r2SCAN+rVV10, against HSE06's band edges predicts that interstitial H in GaAlSb2 (space group I-42d) has a donor ionization energy of 1.05 eV, an acceptor level above the VBM of 0.37 eV, an energy separation between the deepest defect level and the nearest band edge of 0.37 eV and a formation energy of interstitial H⁺ with the Fermi level at the valence band maximum of 1.56 eV.
r2SCAN, against HSE06's band edges predicts that Na on the Mg site in tetragonal magnesium acetylide (space group P4_2/mnm) has a donor ionization energy of 0.80 eV, an energy separation between the deepest defect level and the nearest band edge of 0.80 eV and an acceptor level above the VBM of 2.97 eV.
r2SCAN, against HSE06's band edges predicts that H at an interstitial site in cubic TiNa8As4 (space group Fd-3m) has a donor ionization energy of 1.14 eV, an energy separation between the deepest defect level and the nearest band edge of 0.63 eV and an acceptor level above the VBM of 0.63 eV.
r2SCAN, against HSE06's band edges gives interstitial F in CdAl2O4 (space group Pnma) a donor ionization energy of 1.77 eV, an acceptor level above the VBM of 2.67 eV and an energy separation between the deepest defect level and the nearest band edge of 1.77 eV.
r2SCAN+rVV10, against HSE06's band edges gives H at an interstitial site in orthorhombic WCuAgS4 (space group I222) a donor ionization energy of 1.11 eV, an acceptor level above the VBM of 2.05 eV, an energy separation between the deepest defect level and the nearest band edge of 1.11 eV and a formation energy of interstitial H⁺ with the Fermi level at the valence band maximum of 0.60 eV.
r2SCAN, against HSE06's band edges predicts that interstitial H in HgBe4Te5 (space group I-4) has a donor ionization energy of 1.65 eV, an acceptor level above the VBM of 0.89 eV, an energy separation between the deepest defect level and the nearest band edge of 0.89 eV and a formation energy of interstitial H⁺ with the Fermi level at the valence band maximum of 1.21 eV.
r2SCAN+rVV10, against HSE06's band edges gives Ni at an interstitial site in claudetite II (arsenic trioxide) a donor ionization energy of 2.45 eV, an acceptor level above the VBM of 3.76 eV and an energy separation between the deepest defect level and the nearest band edge of 2.45 eV.
r2SCAN+rVV10, against HSE06's band edges predicts that H at an interstitial site in monoclinic Al4In8SbAs11 (space group Pm) has a donor ionization energy of 0.50 eV, an acceptor level above the VBM of 0.62 eV, an energy separation between the deepest defect level and the nearest band edge of 0.50 eV and a formation energy of interstitial H⁺ with the Fermi level at the valence band maximum of 1.23 eV.
r2SCAN+rVV10, against HSE06's band edges gives Sb on the Te site in monoclinic Al2GaTe3 (space group C2/m) a donor ionization energy of 1.92 eV, an acceptor level above the VBM of 0.48 eV, an energy separation between the deepest defect level and the nearest band edge of 0.48 eV, an E_peak of the acceptor emission of 1.29 eV and a classical capture barrier height in the configuration coordinate diagram of 2.07 eV.
r2SCAN+rVV10, against HSE06's band edges predicts that H at an interstitial site in trigonal Hf2N2S (space group P-3m1) has a donor ionization energy of 0.63 eV, an acceptor level above the VBM of 1.14 eV, an energy separation between the deepest defect level and the nearest band edge of 0.63 eV and a formation energy of interstitial H⁺ with the Fermi level at the valence band maximum of 0.55 eV.
r2SCAN, against HSE06's band edges gives H at an interstitial site in orthorhombic sodium orthotitanate (space group Cmcm) a donor ionization energy of 1.40 eV, an energy separation between the deepest defect level and the nearest band edge of 1.40 eV and an E_f(H_i⁺) at the VBM referenced to H2(g) of -1.81 eV.
r2SCAN+rVV10, against HSE06's band edges gives interstitial H in In2AlAs3 (space group Cc) a donor ionization energy of 0.35 eV, an acceptor level above the VBM of 0.86 eV, an energy separation between the deepest defect level and the nearest band edge of 0.35 eV and a formation energy of interstitial H⁺ with the Fermi level at the valence band maximum of 1.15 eV.